{"compound": "NH2NH on CH2CHCH2/Ir(111) at a precoverage of 2.9 CH2CHCH2/nm²", "system": "slab cell with a surface area of 1.03 nm²", "method": "rev-vdW-DF2", "remark": "the layer rearranges into a higher form than its reference, and a lower one may exist", "sum of net atomic Bader charges over the adsorbate [e]": -0.16, "work function shift upon adsorption [eV]": -0.21, "wavenumber of the stiffest harmonic adsorbate mode [cm⁻¹]": 3348}
{"compound": "HCO on CH2CHCHCH2/Mo(110) at a precoverage of 1.8 CH2CHCHCH2/nm²", "system": "slab cell with a surface area of 1.12 nm²", "method": "rev-vdW-DF2", "remark": "the layer has a lower arrangement that the search missed", "sum of net atomic Bader charges over the adsorbate [e]": -1.23, "work function shift upon adsorption [eV]": -0.05, "wavenumber of the stiffest harmonic adsorbate mode [cm⁻¹]": 2928}
{"compound": "Si2Cl6 adsorbed on Si-terminated IrSi(011) (axes b < a < c) precovered with 3.8 PF3 per nm²", "system": "slab cell with a surface area of 1.57 nm²", "method": "rev-vdW-DF2", "sum of net atomic Bader charges over the adsorbate [e]": 0.03, "work function shift upon adsorption [eV]": -0.07, "wavenumber of the stiffest harmonic adsorbate mode [cm⁻¹]": 593}
{"compound": "SiH2Cl2/acac-covered CoSi2(111) (Si-terminated, 3.4 acac/nm²)", "system": "1.49 nm² cell, acac: acetylacetonate", "method": "rev-vdW-DF2", "remark": "the surface itself rearranges; the layer rearranges into a lower form than its reference; an adsorbed state may be short-lived; the layer has a lower arrangement that the search missed", "sum of net atomic Bader charges over the adsorbate [e]": 0.00, "work function shift upon adsorption [eV]": -0.08, "wavenumber of the stiffest harmonic adsorbate mode [cm⁻¹]": 2220}